formula & symmetry & system & theory & result \\
\hline
CdZn$_3$Sn$_2$O$_8$ & No. 166 & - & HSE03 & calculated widest gap near the Fermi level 1.772 eV; calculated gap between filled and empty levels 1.772 eV \\
Zr$_3$Se$_4$Te$_2$ & No. 12 & two-dimensional (2D) nanosheet, 1 ML & MS1 & ionization potential 5.09 eV \\
ZnN$_6$ & No. 5 & fluorine-on-nitrogen substitution (site 4 of 8), F doping level: 2.78% & optPBE-vdW & net spin moment of the cell 2 μB; largest spin moment on one atom 0.632 μB \\
TaNbAsP & P1 & neutral P vacancy (site 1 of 2), 24-atom cell & r2SCAN & density of states within about 0.4 eV of the Fermi level 0.369 states/eV per atom \\